Compound  Space group  Functional  Spectral width of the hyperbolic regime [eV]
AgPt₅Si  P4/mmm  r²SCAN  0.00
Hf2V3Pt  R-3m  r²SCAN  0.00